Tl2AsBi [I-42d, No. 122], on the lattice of In2AsBi
functional: DFT-r2SCAN
DOS within ~0.2 eV of EF: 0.099 states/eV per atom

FeGaIn [Pmmm], on the lattice of FeGaAl
functional: DFT-r2SCAN
DOS within ~0.2 eV of EF: 0.363 states/eV per atom
average vF: 6.309 10⁵ m/s
spin polarisation in the vicinity of the Fermi level: 12.59 %
largest on-site spin moment: 1.753 μ_B

Pt3Se2 [R32]
functional: DFT-PBEsol
DOS within ~0.2 eV of EF: 0.363 states/eV per atom
shear modulus (VRH average): 28.45 GPa
aggregate Young's modulus Y (VRH): 79.89 GPa
elastic modulus C11: 200.5 GPa
elastic modulus C12: 132.4 GPa
elastic modulus C13: 89.88 GPa

Pt3Te2 [R32, No. 155], -1.5% biaxial strain in the (11-20) plane
functional: DFT-PBEsol
DOS within ~0.2 eV of EF: 0.307 states/eV per atom
total energy per atom referenced to zero strain: 4.971 meV per atom
direction-averaged in-plane stress σip (positive for tension): -2.617 GPa